Calculated properties

With TPSS, we obtain for CdInNH2 (P-6m2, no. 187) an electronic density of states near the Fermi level (within about 0.2 eV) of 0.330 states/eV per atom.